Computed values

Q: What does PBEsol ΔSCF on r2SCAN+rVV10 geometries give for an N atom (in CH5InN; bonded to 2 H and In; accepting 2 H bonds from N) of the adsorbed product of the step N-InMe2* + NH3 → N-InMe(NH2)* + CH4 (earlier: InMe3 binds at N-H and loses Me as CH4) on β-Si₃N₄(0001) (6.0 NH₂/nm², 6.0 NH/nm²) (adsorbed at a surface density of 0.67 × 10¹⁴ per cm²) (remark: its lab check passed, but had no case like this; the product may have lower forms)?
A: The N 1s core ionization energy (relative to the vacuum level of the surface with no adsorbate, calibrated using one experimental peak) is 401.73 eV and the ΔBE(N 1s) vs. the substrate peak is 1.17 eV.

Q: What does r2SCAN ΔSCF on r2SCAN+rVV10 geometries give for an N atom (in C4H12N, which has no bond to the surface; bonded to 2 H and 2 C; donating 2 H bonds to O) of reacted HNEt2 (turned into C4H12N (with H from the slab, with no bond to the surface)) on α-cristobalite SiO₂ (101) with silanol number αOH = 4.9 nm⁻² (single silanols) (adsorbed at a surface density of 0.61 × 10¹⁴ per cm²) (remark: its lab check passed, but had no case like this; other products may be lower)?
A: The N 1s core ionization energy (relative to the vacuum level of the surface with no adsorbate, calibrated using one experimental peak) is 406.73 eV.

Q: What does HSE06 ΔSCF on r2SCAN+rVV10 geometries give for a surface N atom (bonded to 2 H and Al, and to Ga of the adsorbate; accepting 2 H bonds from N, donating 2 H bonds to N; 0.1 Å above the adsorbate-free surface's top heavy atom) beside intact adsorbed GaMe3 on AlN(0001) with 75% NH₂ and 25% NH₃ on the top-layer Al sites (adsorbed at a surface density of 1.00 × 10¹⁴ per cm²) (remark: its lab check passed, but had no case like this; the slab has an unscreened polarization field; the slab's own field lowers the top's lines by roughly 0.55 eV against the substrate's)?
A: The N 1s core ionization energy (relative to the vacuum level of the surface with no adsorbate, calibrated using one experimental peak) is 401.73 eV and the ΔBE(N 1s) vs. the substrate peak is 0.97 eV.

Q: What does r2SCAN ΔSCF on r2SCAN+rVV10 geometries give for an N atom (bonded to 2 C and Si, and to Al of the surface) of intact adsorbed SiH(NMe2)3 on amorphous Al₂O₃ with a surface OH density of 7.2 nm⁻² (adsorbed at a surface density of 0.90 × 10¹⁴ per cm²) (remark: its lab check passed, but had no case like this; one small patch, and a learned potential made the glass; the surface is metastable, as it has a lower form)?
A: The N 1s core ionization energy (relative to the vacuum level of the surface with no adsorbate, calibrated using one experimental peak) is 404.98 eV.

Q: What does PBEsol ΔSCF on r2SCAN+rVV10 geometries give for an N atom (in C6H18N3Ti; bonded to 2 C and Ti) of the adsorbed product of the step Ti(NMe2)4 → Ti(NMe2)3* + NMe2* on clean (110) surface of molybdenum (adsorbed at a surface density of 0.89 × 10¹⁴ per cm²) (remark: its lab check passed, but had no case like this; the product may have lower forms; the hole is probably overscreened in this small cell)?
A: The N 1s core-level binding energy relative to EF (calibrated against one experimental peak) is 398.14 eV.

Task: estimate the RPBE ΔSCF on r2SCAN+rVV10 geometries result for an N atom (in N2; bonded to N, and to Ru of the surface) of reacted N2O (split into N2 (on Ru) and O (on Ru)) on Ru(0001)-p(2×2)-O (θ = 1/4, hcp sites) (adsorbed at a surface density of 0.99 × 10¹⁴ per cm²) (remark: other products may be lower).
Answer: N 1s core-level binding energy relative to EF (calibrated against one experimental peak) 400.11 eV

Q: What does PBEsol ΔSCF on r2SCAN+rVV10 geometries give for bare tetragonal W2N(001), of the β-Mo2N type (remark: its lab check passed, but had no case like this; the surface is metastable, as it has a lower form)?
A: The N 1s XPS peak position in the bulk (interior line, binding energy from the Fermi level, calibrated to one measured peak) is 398.80 eV.

Task: estimate the r2SCAN ΔSCF on r2SCAN+rVV10 geometries result for an N atom (bonded to 2 C and Sn, and to In of the surface) of intact adsorbed Sn(NMe2)4 on clean surface of InGaZnO₄ in the amorphous phase (adsorbed at a surface density of 0.86 × 10¹⁴ per cm²) (remark: its lab check passed, but had no case like this; one small patch, and a learned potential made the glass).
Answer: N 1s core ionization energy (relative to the vacuum level of the surface with no adsorbate, calibrated using one experimental peak) 403.99 eV